Computed values

Q: What does r2SCAN+rVV10 give for In3O4 in Fd-3m?
A: The atomic volume is 14.1 Å³ per atom.

Q: What does SevenNet-0 (machine-learned potential) give for CrTiZrN3 in Imm2 (+2% biaxial strain in the (001) plane)?
A: The atomic volume is 10.6 Å³ per atom.

Q: What does MACE-MPA-0 (machine-learned potential) give for monoclinic Ti2Mo3Ni intermetallic in No. 8 (under an applied pressure of 3 GPa)?
A: The atomic volume is 15.0 Å³ per atom.

Q: What does DFT-PBE give for tetragonal magnesium hafnium tin oxide (Mg2HfSnO6) in No. 123?
A: The atomic volume is 13.3 Å³ per atom.